Simulation summary

With r2SCAN+D3(BJ), we obtain for the Li(Cu) defect in CuAs2Se (space group P3m1, #156) (1 out of 9) a DOS near E_F (about ±0.4 eV) of 0.433 states/eV per atom.

With r2SCAN, we obtain for the Sn(In) defect (5-fold site) in Ba2Mg4In3Ga (space group C222, #21) (1 out of 9) a DOS near E_F (about ±0.4 eV) of 0.532 states/eV per atom.